crystal  system  theory  remark  result
gaseous Al(dmae)  name: (2-dimethylaminoethoxo)aluminium  G0W0@ωB97X-D3(BJ)//ωB97X-D3(BJ)  not checked against measurements  binding energy of the occupied level numbered 2 from the HOMO, degenerate sets counted once 10.1 eV; binding energy of the occupied level numbered 3 from the HOMO, degenerate sets counted once 10.3 eV; binding energy of the occupied level numbered 4 from the HOMO, degenerate sets counted once 11.1 eV; binding energy of the occupied level numbered 5 from the HOMO, degenerate sets counted once 13.3 eV; binding energy of the occupied level numbered 6 from the HOMO, degenerate sets counted once 13.5 eV; binding energy of the occupied level numbered 7 from the HOMO, degenerate sets counted once 14.0 eV
gaseous InClI2  name: chlorodiiodoindium  G0W0@ωB97X-D3(BJ)//ωB97X-D3(BJ)  not checked against measurements  binding energy of the occupied level numbered 2 from the HOMO, degenerate sets counted once 10.4 eV; binding energy of the occupied level numbered 3 from the HOMO, degenerate sets counted once 10.6 eV; binding energy of the occupied level numbered 4 from the HOMO, degenerate sets counted once 11.0 eV; binding energy of the occupied level numbered 5 from the HOMO, degenerate sets counted once 12.0 eV; binding energy of the occupied level numbered 6 from the HOMO, degenerate sets counted once 12.2 eV; binding energy of the occupied level numbered 7 from the HOMO, degenerate sets counted once 14.6 eV
gaseous Sb(SiMe3)Cl2  name: dichloro(trimethylsilyl)antimony  G0W0@ωB97X-D3(BJ)//ωB97X-D3(BJ)  not checked against measurements  binding energy of the occupied level numbered 2 from the HOMO, degenerate sets counted once 10.9 eV; binding energy of the occupied level numbered 3 from the HOMO, degenerate sets counted once 11.3 eV; binding energy of the occupied level numbered 4 from the HOMO, degenerate sets counted once 11.4 eV; binding energy of the occupied level numbered 5 from the HOMO, degenerate sets counted once 11.5 eV; binding energy of the occupied level numbered 6 from the HOMO, degenerate sets counted once 12.1 eV; binding energy of the occupied level numbered 7 from the HOMO, degenerate sets counted once 12.4 eV
gaseous MgCl(NCO)  name: chloro(isocyanato)magnesium  G0W0@ωB97X-D3(BJ)//ωB97X-D3(BJ)  not checked against measurements  binding energy of the occupied level numbered 2 from the HOMO, degenerate sets counted once 12.0 eV; binding energy of the occupied level numbered 3 from the HOMO, degenerate sets counted once 13.0 eV; binding energy of the occupied level numbered 4 from the HOMO, degenerate sets counted once 15.5 eV; binding energy of the occupied level numbered 5 from the HOMO, degenerate sets counted once 16.1 eV; binding energy of the occupied level numbered 6 from the HOMO, degenerate sets counted once 17.4 eV; binding energy of the occupied level numbered 7 from the HOMO, degenerate sets counted once 24.4 eV
gaseous InMe2Br  name: bromodimethylindium  G0W0@ωB97X-D3(BJ)//ωB97X-D3(BJ)  not checked against measurements  binding energy of the occupied level numbered 2 from the HOMO, degenerate sets counted once 10.1 eV; binding energy of the occupied level numbered 3 from the HOMO, degenerate sets counted once 10.4 eV; binding energy of the occupied level numbered 4 from the HOMO, degenerate sets counted once 10.6 eV; binding energy of the occupied level numbered 5 from the HOMO, degenerate sets counted once 13.6 eV; binding energy of the occupied level numbered 6 from the HOMO, degenerate sets counted once 14.3 eV; binding energy of the occupied level numbered 7 from the HOMO, degenerate sets counted once 22.0 eV
gaseous SrMe2  name: dimethylstrontium  G0W0@ωB97X-D3(BJ)//ωB97X-D3(BJ)  not checked against measurements  binding energy of the occupied level numbered 2 from the HOMO, degenerate sets counted once 7.8 eV; binding energy of the occupied level numbered 3 from the HOMO, degenerate sets counted once 11.9 eV; binding energy of the occupied level numbered 4 from the HOMO, degenerate sets counted once 19.7 eV
gaseous TeO(OH)2  name: dihydroxooxotellurium  G0W0@ωB97X-D3(BJ)//ωB97X-D3(BJ)  not checked against measurements  binding energy of the occupied level numbered 2 from the HOMO, degenerate sets counted once 10.9 eV; binding energy of the occupied level numbered 3 from the HOMO, degenerate sets counted once 12.2 eV; binding energy of the occupied level numbered 4 from the HOMO, degenerate sets counted once 12.5 eV; binding energy of the occupied level numbered 5 from the HOMO, degenerate sets counted once 12.8 eV; binding energy of the occupied level numbered 6 from the HOMO, degenerate sets counted once 14.4 eV; binding energy of the occupied level numbered 7 from the HOMO, degenerate sets counted once 14.5 eV
gaseous InMe2(OiPr)  name: isopropoxodimethylindium  G0W0@ωB97X-D3(BJ)//ωB97X-D3(BJ)  not checked against measurements  binding energy of the occupied level numbered 2 from the HOMO, degenerate sets counted once 9.9 eV; binding energy of the occupied level numbered 3 from the HOMO, degenerate sets counted once 11.8 eV; binding energy of the occupied level numbered 4 from the HOMO, degenerate sets counted once 12.3 eV; binding energy of the occupied level numbered 5 from the HOMO, degenerate sets counted once 12.5 eV; binding energy of the occupied level numbered 6 from the HOMO, degenerate sets counted once 13.3 eV; binding energy of the occupied level numbered 7 from the HOMO, degenerate sets counted once 14.0 eV